When anatase TiO2 with 1 La for Ti and 1 V for Ti in 16 formula units (lowest arrangement found, stress-free, space group P1) is calculated with r2SCAN+rVV10 (remark: not checked against measurements), the ECoN(V) is 4.4, the maximum V displacement from the ideal position is 0.48 Å, the avg. bond distance for La is 2.311 Å, the minimum La bond distance d$_{min}$ is 2.219 Å, the ECoN(La) is 5.7 and the maximum La displacement from the ideal position is 0.27 Å.